r2SCAN predicts that W2RhZn in Pmma has a mass per unit volume of 15.05 g/cm³, a decomposition energy (negative if stable) of 60 meV/atom, a cohesion energy of 5.89 eV atom⁻¹ and a DOS at EF of 0.44 per eV per atom.
r2SCAN predicts that intermetallic W2NiCu in Pbcm has a mass per unit volume of 15.03 g/cm³, a decomposition energy (negative if stable) of 66 meV/atom, a cohesion energy of 6.08 eV atom⁻¹ and a DOS at EF of 0.54 per eV per atom.
r2SCAN+rVV10 predicts that CuTiO2(TeO3) in P21/c has a mass per unit volume of 5.32 g/cm³, a decomposition energy (negative if stable) of 49 meV/atom and a cohesion energy of 5.07 eV atom⁻¹.
r2SCAN gives the gallium titanium oxide Ga5TiO4 in P63/mmc a mass per unit volume of 5.84 g/cm³, a decomposition energy (negative if stable) of 177 meV/atom, a cohesion energy of 4.55 eV atom⁻¹ and a DOS at EF of 0.16 per eV per atom.
PBEsol predicts that intermetallic TaVRu2 in I4/mmm has a mass per unit volume of 12.51 g/cm³, a decomposition energy (negative if stable) of 104 meV/atom and a DOS at EF of 1.41 per eV per atom.
r2SCAN+rVV10 predicts that Au2Sc2SnS4 in Pm has a mass per unit volume of 6.26 g/cm³, a decomposition energy (negative if stable) of 153 meV/atom, a cohesion energy of 4.73 eV atom⁻¹ and a DOS at EF of 0.13 per eV per atom.
r2SCAN+U predicts that AgMnF6 in P-1 has a mass per unit volume of 4.53 g/cm³ and a decomposition energy (negative if stable) of -54 meV/atom.
r2SCAN+rVV10 gives the copper molybdenum sulfide CuMoS2 in P21/c a mass per unit volume of 5.71 g/cm³, a decomposition energy (negative if stable) of 74 meV/atom, a cohesion energy of 4.74 eV atom⁻¹ and a DOS at EF of 0.14 per eV per atom.
r2SCAN predicts that the cobalt indium silicide Co2In2Si3 in P3 has a mass per unit volume of 6.26 g/cm³, a decomposition energy (negative if stable) of 75 meV/atom, a cohesion energy of 4.27 eV atom⁻¹ and a DOS at EF of 0.34 per eV per atom.
r2SCAN+rVV10 gives La2SiN2S2 in P21 a mass per unit volume of 4.55 g/cm³, a decomposition energy (negative if stable) of 247 meV/atom and a cohesion energy of 5.96 eV atom⁻¹.
r2SCAN predicts that LaFe4Si2 in R-3m has a mass per unit volume of 6.19 g/cm³, a decomposition energy (negative if stable) of 65 meV/atom, a cohesion energy of 4.89 eV atom⁻¹ and a DOS at EF of 0.51 per eV per atom.
r2SCAN predicts that the sodium cobalt carbide NaCoC in Cmce has a mass per unit volume of 3.70 g/cm³, a cohesion energy of 4.15 eV atom⁻¹ and a DOS at EF of 0.184 per eV per atom.
r2SCAN predicts that Ag2Cd in Cmcm (no spin) has a mass per unit volume of 10.00 g/cm³, a cohesion energy of 2.33 eV atom⁻¹ and a DOS at EF of 0.27 per eV per atom.
r2SCAN predicts that the palladium niobium oxide PdNbO4 in P2/c has a mass per unit volume of 6.26 g/cm³, a decomposition energy (negative if stable) of 84 meV/atom and a cohesion energy of 5.46 eV atom⁻¹.
r2SCAN predicts that Ta3CN in R3m has a mass per unit volume of 15.10 g/cm³, a decomposition energy (negative if stable) of 137 meV/atom, a cohesion energy of 8.08 eV atom⁻¹ and a DOS at EF of 0.42 per eV per atom.
r2SCAN predicts that the strontium scandium oxide SrScO in P2/m has a mass per unit volume of 3.07 g/cm³, a decomposition energy (negative if stable) of 45 meV/atom, a cohesion energy of 4.99 eV atom⁻¹ and a DOS at EF of 0.31 per eV per atom.
r2SCAN gives Fe6SiAs2 in P-62m a mass per unit volume of 7.52 g/cm³, a decomposition energy (negative if stable) of 95 meV/atom, a cohesion energy of 4.32 eV atom⁻¹ and a DOS at EF of 0.48 per eV per atom.
r2SCAN+rVV10 gives the manganese gold telluride Mn2Au2Te in P4/nmm a mass per unit volume of 9.69 g/cm³, a decomposition energy (negative if stable) of 214 meV/atom, a cohesion energy of 3.60 eV atom⁻¹ and a DOS at EF of 0.30 per eV per atom.
r2SCAN+rVV10 gives Co3Mn4SiO13(OH)3 in P1 a mass per unit volume of 5.30 g/cm³, a decomposition energy (negative if stable) of 45 meV/atom and a cohesion energy of 4.98 eV atom⁻¹.
r2SCAN+U+rVV10 gives BiNi3O6 in Pc a mass per unit volume of 7.83 g/cm³ and a decomposition energy (negative if stable) of 49 meV/atom.
r2SCAN predicts that Mg3Ru2In5 in P1 has a mass per unit volume of 6.76 g/cm³, a decomposition energy (negative if stable) of 136 meV/atom, a cohesion energy of 3.03 eV atom⁻¹ and a DOS at EF of 0.43 per eV per atom.
r2SCAN predicts that the ytterbium protactinium oxide YbPaO3 in Pnma has a mass per unit volume of 9.92 g/cm³, a decomposition energy (negative if stable) of 116 meV/atom and a cohesion energy of 6.86 eV atom⁻¹.
As measured, Ni3P (I-4) has a density of 7.833 g/cm³ (x-ray). r2SCAN+rVV10 predicts that trinickel phosphide in P42/n has a mass per unit volume of 8.13 g/cm³, a cohesion energy of 5.00 eV atom⁻¹ and a DOS at EF of 0.559 per eV per atom.
r2SCAN+rVV10 gives the palladium mercury zinc telluride Pd6Hg9ZnTe2 in P-4m2 a mass per unit volume of 11.81 g/cm³, a cohesion energy of 2.43 eV atom⁻¹ and a DOS at EF of 0.237 per eV per atom.
r2SCAN+rVV10 gives ScAs3S6 in P-1 a mass per unit volume of 3.40 g/cm³, a decomposition energy (negative if stable) of 48 meV/atom and a cohesion energy of 3.82 eV atom⁻¹.
r2SCAN gives intermetallic TiW2Al in Fm-3m a mass per unit volume of 11.87 g/cm³, a decomposition energy (negative if stable) of 462 meV/atom, a cohesion energy of 5.82 eV atom⁻¹ and a DOS at EF of 1.45 per eV per atom.
r2SCAN+rVV10 predicts that AuSbF2 in C2 has a mass per unit volume of 8.41 g/cm³, a decomposition energy (negative if stable) of 33 meV/atom, a cohesion energy of 3.74 eV atom⁻¹ and a DOS at EF of 0.10 per eV per atom.
r2SCAN gives intermetallic TaNbOs6Ir2 in C2 a mass per unit volume of 20.29 g/cm³, a decomposition energy (negative if stable) of 78 meV/atom, a cohesion energy of 7.88 eV atom⁻¹ and a DOS at EF of 0.60 per eV per atom.
r2SCAN gives the vanadium copper phosphide VCu3P2 in P21 a mass per unit volume of 6.55 g/cm³, a decomposition energy (negative if stable) of 59 meV/atom, a cohesion energy of 4.16 eV atom⁻¹ and a DOS at EF of 0.33 per eV per atom.
As measured, FeAsTe (arsenopyrite type, P21/c) has a density of 7.98 g/cm³ (298 K, X-ray density). r2SCAN predicts that FeAsTe in P21212 has a mass per unit volume of 7.98 g/cm³, a decomposition energy (negative if stable) of 45 meV/atom and a cohesion energy of 3.34 eV atom⁻¹.
r2SCAN predicts that Ag6Sn in P3 (no spin) has a mass per unit volume of 10.02 g/cm³, a cohesion energy of 2.91 eV atom⁻¹ and a DOS at EF of 0.294 per eV per atom.
r2SCAN gives the barium iridium oxide BaIr2O5 in Imma a mass per unit volume of 9.24 g/cm³, a decomposition energy (negative if stable) of 23 meV/atom, a cohesion energy of 5.29 eV atom⁻¹ and a DOS at EF of 0.50 per eV per atom.